First-principles data

Formula; Space group; System; Functional; Remark; Surface energy relative to the bulk and H2 molecules [J/m²]
SnSi₃ (101̄0); P3̄m1; H-capped slab of thickness 7.0 Å; DFT-PBE; -; 0.107
Ge₃Sn (110); C2/m; H-capped slab of thickness 4.0 Å; WC; doubtful: it includes the strain energy of another functional's geometry; 0.281
4H-Ge (0001); -; H-capped slab of thickness 20.0 Å; DFT-r2SCAN; doubtful: it includes the strain energy of another functional's geometry; 0.267
3C-SiC; F-43m; (110) surface, 7.7 Å film, hydrogen-capped; PET-OMat-S+D3(BJ) (machine-learned potential); -; 0.104
Sn₂SiGe₃ (010); Cm; H-capped slab of thickness 8.4 Å; PET-OMat-S (machine-learned potential); -; 0.260
SiGe (101̄0); R3̄m; H-capped slab of thickness 3.4 Å; DFT-PBE; -; 0.326
SnSi₂Ge₃ (100); Pmn2₁; H-capped slab of thickness 6.1 Å; PET-OMAD-S (machine-learned potential); -; 0.252
Ge₃Si (112̄0); R3m; H-capped slab of thickness 7.9 Å; MS2; doubtful: it includes the strain energy of another functional's geometry; 0.214